First-principles data

ScNi₆Ge₄ (P6̄m2), silicon-for-germanium substitution (9-fold site), 1-in-12 replacement / HSE06 (remark: doubtful: it includes the strain energy of another functional's geometry) / substitution energy -0.76 eV
Sc₅HfN₆ (C2/m), molybdenum-for-scandium substitution (site 1 of 3), 1-in-15 replacement / vdW-DF-C09 (remark: doubtful: it includes the strain energy of another functional's geometry) / substitution energy 3.40 eV
SrAl (Cmcm), cadmium-for-aluminum substitution (4-fold site), 1-in-16 replacement / r²SCAN / substitution energy -0.20 eV
Y₆RuIn₂ (P31m), cadmium-for-indium substitution, 1-in-6 replacement / MACE-MPA-0 (machine-learned potential) / substitution energy 0.54 eV